Calculated properties

Compound  Symmetry  Case  Functional  Remark  Result  experiment
tetragonal Ta2IrPd  #123  -  DFT (r2SCAN)  -  magnitude of the Ir quadrupole coupling constant 15.4 MHz; highest Ir NQR frequency 7.68 MHz  -
orthorhombic Sm3Ir2Si2  #63  -  DFT (r2SCAN)  -  ΔE_f -1.02 eV per atom  -
tetragonal Be2GeSiAs4  #82  O_As center  hybrid DFT (HSE06)  -  charge-state transition level (+/0) referenced to the VBM 0.21 eV; charge-state transition level (+/0) under the CBM 1.04 eV; charge-state transition level (0/-) referenced to the VBM 0.67 eV; charge-state transition level (0/-) under the CBM 0.59 eV  -
orthorhombic SrIrAl2  #63  -  DFT (r2SCAN)  -  V_zz(Ir) 20.4 ×10²¹ V/m²; iridium electric field gradient (EFG) asymmetry parameter 0.07  -
monoclinic KNaAuP  #11  Mössbauer signal from 197Au nuclei  r2SCAN+rVV10  -  Mössbauer quadrupole splitting of gold -5.96 mm/s; V_zz(Au) -54.8 ×10²¹ V/m²; gold electric field gradient (EFG) asymmetry parameter 0.39  -
trigonal AgHgPaBr6  #163  -  r2SCAN+rVV10  -  V_zz(Hg) -2.73 ×10²¹ V/m²; mercury electric field gradient (EFG) asymmetry parameter 0.00; magnitude of the Hg quadrupole coupling constant 25.6 MHz; highest Hg NQR frequency 12.8 MHz  -
rhombohedral Ni3Pd3Se8  #166  -  DFT (r2SCAN)  -  Weiss temperature θ_W 117 K  -
MgCd2ZnO4  Imma  -  DFT (r2SCAN)  -  hole-polaron mass m_pol 1.9 m₀  -
tetragonal TiTaMnFe  #99  -  r2SCAN + SOC  -  m_orb(Ta) for M ∥ c -0.010 μ_B; m_orb(Mn) for M ∥ c -0.001 μ_B; m_orb(Fe) for M ∥ c 0.014 μ_B; μ_orb of Ti (spins ∥ [110]) -0.008 μ_B; μ_orb of Ta (spins ∥ [110]) -0.008 μ_B  -
Pm-3m NiAl(110) on I-42d SiO2(100)  -  -  r2SCAN+rVV10  -  interfacial dipole energy -0.10 eV  -
orthorhombic KF·2H2O  #26  Ba_K center, growth conditions most conducive to defect formation  r2SCAN+rVV10 with HSE06 band edges  further charges may be stable  energy of defect formation with the Fermi level at the gap centre 0.55 eV  -
hexagonal CoAuS2  #194  p-type carriers  r2SCAN + SOC  The undoped crystal's own electrons and holes change the coefficient by 10 μV/K or more up to 10¹⁹ per cm³ at 600 K and up to 10²⁰ at 900 K, and the second set's often at heavier doping and lower temperature too. Those values, of which some even have their sign reversed, hang on the gap, and on giving electrons and holes the same relaxation time. r2SCAN usually makes a gap too narrow. HSE06 gives these bands a gap of 1.17 eV  thermoelectric power (TEP) at 600 K with doping of 1e+18 per cubic centimetre -88 μV/K; thermoelectric power (TEP) at 600 K with doping of 1e+21 per cubic centimetre 93 μV/K  -
rhombohedral HfP2S6  #146  -  r2SCAN+rVV10  -  Hf root mean square displacement (1D RMSD) at 0 K 0.035 angstrom; P root mean square displacement (1D RMSD) at 0 K 0.047 angstrom; S root mean square displacement (1D RMSD) at 0 K 0.055 angstrom  -
triclinic barium tetrapolyphosphate  #2  T/K = 300  DFT (r2SCAN)  -  four-phonon percentage of the total scattering rate of heat-carrying phonons 15; percent of lattice heat conduction due to interband phonon tunneling 38  -
tetragonal MnAu3Zn2  #123  -  r2SCAN + SOC  -  MCA energy -1.3 meV per magnetic atom  -
tetragonal Ca2Pd3AgSn4  #115  -  DFT (r2SCAN)  -  stiffness matrix element C44 5.5 GPa  -
tetragonal La2CoAgN  #123  -  r2SCAN + SOC  -  MAE per unit volume 0.077 MJ/m³; MCA energy 0.050 meV per magnetic atom  -
CeEuCoH6  F-43m  -  DFT (r2SCAN)  -  V_zz(Eu) -0.40 ×10²¹ V/m²; europium electric field gradient (EFG) asymmetry parameter 0.00; magnitude of the Eu quadrupole coupling constant 8.65 MHz; highest Eu NQR frequency 2.60 MHz; V_zz(Co) 0.43 ×10²¹ V/m²; cobalt electric field gradient (EFG) asymmetry parameter 0.00  -
orthorhombic Zr6O11  #25  -  r2SCAN + SOC  The undoped crystal's own electrons and holes change the coefficient by 10 μV/K or more up to 10¹⁸ per cm³ at 600 K and up to 10¹⁹ at 900 K, and the second set's often at heavier doping and lower temperature too. Those values hang on the gap, and on giving electrons and holes the same relaxation time. r2SCAN usually makes a gap too narrow. HSE06 gives these bands a gap of 1.15 eV  thermoelectric power of the undoped crystal at 300 K -2 μV/K; thermoelectric power of the undoped crystal at 900 K -8 μV/K  -
rutile ZnF2  P42/mnm  on the r2SCAN structure  r2SCAN with independent particles and G0W0's gap, where absorption reaches 1 per μm  by direct transitions alone, 0.96 eV above the indirect gap  theoretical E_g^opt 9.31 eV  band gap 7.0 eV
cubic MnFeRhSi  #216  -  r2SCAN + SOC  -  MAE per unit volume -0.69 MJ/m³; MCA energy -0.11 meV per magnetic atom  -
orthorhombic Nd3Ti4O12  #62  -  r2SCAN+U shifted to the HSE06 gap  4f levels left out  direct contribution to the absorption coefficient at 589 nm 18 per μm  -
CaBi2HfO6  R3  Cr on Hf's site, in the growth that favours it most  r2SCAN with HSE06 band edges  further charges may be stable  charge-state -4 formation energy (E_F at the VB maximum) 12.59 eV  -
monoclinic Sr2Ir2Sn  #15  -  DFT (r2SCAN)  -  magnitude of the Ir quadrupole coupling constant 201 MHz; highest Ir NQR frequency 112 MHz  -